| Formula | Space group | System | Theory | Remark | Calculated VBM–CBM gap [eV] |
|---|---|---|---|---|---|
| S1 Zr2 | P63/mmc | - | HSEsol | - | 0.0 |
| Ba2 O9 V3 | P21 | +0.5% biaxial strain in the (001) plane | PBEsol+DMFT | - | 0.6 |
| Bi1 Cu2 Li1 S4 | I-42m | - | HSE06 | doubtful | 0.2 |
| Hf2 S4 Se2 Sn1 | P-3m1 | - | SCAN+rVV10 | - | 0.7 |
| B1 F1 Te1 | R3m | - | ωB97X | - | 7.0 |
| Be1 Mg1 S4 Zn2 | P-42m | -1.5% biaxial strain in the (100) plane | DD-r²SCANH | - | 4.9 |
| Cu1 Ni1 Sb2 | P-3m1 | - | HSEsol | - | 0.0 |
| B2 Cd1 Ge1 O6 | R-3 | - | PBEsol | - | 3.5 |